cubic perovskite BaFeO3 | r²SCAN | crystallographic density D_x: 6.55 g/cm³ | ΔE vs. competing phases: 68 meV per atom | atomization energy per atom: 5.24 eV atom⁻¹ | density of states at the Fermi level: 0.11 per eV per atom [measured: BaFeO3 (perovskite type): density 6.303 g/cm³ (X-ray cell volume)]
CsH in P63/mmc | r²SCAN+rVV10 | crystallographic density D_x: 2.94 g/cm³ | ΔE vs. competing phases: 67 meV per atom | atomization energy per atom: 1.79 eV atom⁻¹ [measured: CsH (Fm-3m): density 3.4 g/cm³ (298 K), cohesive energy 82.7 kcal/mol, or 1.79 eV per atom (298 K)]